Simulation summary

- Nd₂Rh₄Sn₃ (Cmce): r²SCAN (remark: 4f moments left out) net magnetic moment 0.0 μB per atom